{"formula": "CuBaTeF", "sg": "P4/nmm", "xc": "r2SCAN+rVV10", "total magnetic moment per atom [μB per atom]": 0.00}
{"formula": "In3Se4", "sg": "P-3m1", "xc": "r2SCAN+rVV10", "total magnetic moment per atom [μB per atom]": 0.00}
{"formula": "CrAcLaS4", "sg": "I4mm", "xc": "r2SCAN+rVV10", "total magnetic moment per atom [μB per atom]": 0.00}
{"formula": "LaI", "sg": "P63/mmc", "xc": "r2SCAN", "total magnetic moment per atom [μB per atom]": 0.00}
{"formula": "TiBeB", "sg": "Imma", "xc": "r2SCAN", "total magnetic moment per atom [μB per atom]": 0.00}
{"formula": "Cu3Na3As2", "sg": "R-3m", "xc": "r2SCAN+rVV10", "total magnetic moment per atom [μB per atom]": 0.00}
{"formula": "Cu4PdTi", "sg": "F-43m", "xc": "r2SCAN", "total magnetic moment per atom [μB per atom]": 0.00}
{"formula": "AlLu3O6", "sg": "R-3", "xc": "r2SCAN", "total magnetic moment per atom [μB per atom]": 0.00}
{"formula": "Sn3Co2Te3", "sg": "R-3", "xc": "r2SCAN", "total magnetic moment per atom [μB per atom]": 0.00}
{"formula": "pilsenite (Bi4Te3)", "sg": "R-3m", "xc": "optB86b-vdW", "total magnetic moment per atom [μB per atom]": 0.00}
{"formula": "inverse spinel SnMg2O4", "sg": "Imma", "xc": "HSE06", "total magnetic moment per atom [μB per atom]": 0.00}
{"formula": "Cu4SrP2", "sg": "R-3m", "xc": "r2SCAN", "total magnetic moment per atom [μB per atom]": 0.00}